{"formula": "Y5Ir2In4", "sg": "Pbam, orthorhombic", "case": "neutral In vacancy defect (Vac_In) (13-fold site), 44-atom cell, from the pure elements", "xc": "PBEsol", "E_f [eV]": 2.30}
{"formula": "TiSbTe", "sg": "C2/m, monoclinic", "case": "neutral Ti-on-Te antisite (Ti_Te), 30-atom cell, from the pure elements", "xc": "r2SCAN+D3(BJ)", "remark": "doubtful: it includes the strain energy of another functional's geometry", "E_f [eV]": 2.84}
{"formula": "Zn6S5Se", "sg": "P1, triclinic", "case": "neutral Zn vacancy defect (Vac_Zn) (site 3 of 6), 36-atom cell, from the pure elements", "xc": "SevenNet-l3i5 (machine-learned potential)", "E_f [eV]": 3.84}
{"formula": "Hf3Au2CuAl3", "sg": "P31m, trigonal", "case": "neutral Au-on-Al antisite (Au_Al), 27-atom cell, from the pure elements", "xc": "HSE06", "remark": "doubtful: it includes the strain energy of another functional's geometry", "E_f [eV]": -0.17}
{"formula": "YScCTe", "sg": "P63mc", "case": "neutral Te vacancy, 32-atom cell, from the pure elements", "xc": "AM05", "remark": "doubtful: it includes the strain energy of another functional's geometry", "E_f [eV]": 2.73}
{"formula": "Na3Ba3PBi2", "sg": "P31m", "case": "neutral F interstitial, 27-atom cell, from the pure elements", "xc": "PBEsol", "E_f [eV]": -4.07}
{"formula": "FePtPd2Ni12", "sg": "Pmm2, orthorhombic", "case": "neutral Pt-on-Ni antisite (Pt_Ni) (site 4 of 8), 32-atom cell, from the pure elements", "xc": "PBEsol", "E_f [eV]": -0.04}
{"formula": "TiVO3", "sg": "R32", "case": "neutral O vacancy (site 2 of 2), 40-atom cell, from the pure elements", "xc": "r2SCAN", "E_f [eV]": 6.03}
{"formula": "Ca2HfZrSb4", "sg": "P2/m", "case": "neutral Hf-on-Zr antisite, 32-atom cell, from the pure elements", "xc": "WC", "remark": "doubtful: it includes the strain energy of another functional's geometry", "E_f [eV]": 0.33}
{"formula": "Pb2CdTe3", "sg": "Immm", "case": "neutral Te-on-Pb antisite, 30-atom cell, from the pure elements", "xc": "BLYP", "remark": "doubtful: it includes the strain energy of another functional's geometry", "E_f [eV]": 1.78}
{"formula": "Ag4Al3", "sg": "R3m, rhombohedral", "case": "neutral Ag-on-Al antisite (Ag_Al) (site 2 of 3), 28-atom cell, Al-rich", "xc": "HSE06", "remark": "doubtful: it includes the strain energy of another functional's geometry", "E_f [eV]": 0.41}
{"formula": "K2SiH6", "sg": "P-3m1", "case": "neutral K vacancy, 54-atom cell, from the pure elements", "xc": "PBEsol", "E_f [eV]": 2.84}
{"formula": "Pt12Pd3Ga", "sg": "P4/mmm, tetragonal", "case": "neutral Pd vacancy defect (Vac_Pd) (site 1 of 2), 32-atom cell, from the pure elements", "xc": "r2SCAN", "E_f [eV]": 0.72}
{"formula": "MgLa9Sn2", "sg": "P4/mmm, tetragonal", "case": "neutral Mg-on-La antisite (Mg_La) (site 2 of 4), 24-atom cell, from the pure elements", "xc": "PBEsol", "E_f [eV]": 0.53}
{"formula": "TiMnFe4", "sg": "F-43m, cubic", "case": "neutral Mn vacancy defect (Vac_Mn), 24-atom cell, from the pure elements", "xc": "r2SCAN", "remark": "doubtful", "E_f [eV]": 3.87}
{"formula": "In3Al3P5As", "sg": "Pmm2, orthorhombic", "case": "neutral As-on-P antisite (As_P) (site 4 of 5), 24-atom cell, from the pure elements", "xc": "LDA", "remark": "doubtful: it includes the strain energy of another functional's geometry", "E_f [eV]": 0.08}
{"formula": "TiRu3Al2", "sg": "P4/mmm", "case": "neutral Ru-on-Al antisite, 24-atom cell, from the pure elements", "xc": "optB86b-vdW", "remark": "doubtful: it includes the strain energy of another functional's geometry", "E_f [eV]": 2.14}
{"formula": "Ti6RuAlC4", "sg": "P-6m2, hexagonal", "case": "neutral C vacancy defect (Vac_C) (site 2 of 2), 48-atom cell, from the pure elements", "xc": "PET-OMAD-S (machine-learned potential)", "E_f [eV]": 1.77}
{"formula": "ZrTi5C6", "sg": "P-3m1", "case": "neutral C vacancy (site 2 of 3), 48-atom cell, from the pure elements", "xc": "r2SCAN+rVV10", "E_f [eV]": 1.28}
{"formula": "Hf3Ta2NbC6", "sg": "P-3m1", "case": "neutral Ta-on-Hf antisite (site 2 of 2), 36-atom cell, from the pure elements", "xc": "PBEsol", "E_f [eV]": 0.72}
{"formula": "SrCa5Ag6", "sg": "P2/m", "case": "neutral Ag vacancy (next to 6 Ag, 6 Ca and 2 Sr), 24-atom cell, from the pure elements", "xc": "r2SCAN+rVV10", "E_f [eV]": 0.64}
{"formula": "ordered YNi2Ge1.5Si0.5", "sg": "P-4m2, tetragonal", "case": "neutral Ge-on-Ni antisite (Ge_Ni) (site 1 of 3), 30-atom cell, from the pure elements", "xc": "HSE06", "remark": "doubtful: it includes the strain energy of another functional's geometry", "E_f [eV]": 0.61}
{"formula": "ZrTa3C4", "sg": "Pmmm", "case": "neutral Ta vacancy (site 1 of 2), 32-atom cell, from the pure elements", "xc": "HSE06", "remark": "doubtful: it includes the strain energy of another functional's geometry", "E_f [eV]": 5.13}
{"formula": "MnTe2S6", "sg": "C2/m, monoclinic", "case": "neutral Te vacancy defect (Vac_Te), 27-atom cell, from the pure elements", "xc": "rVV10", "E_f [eV]": 2.02}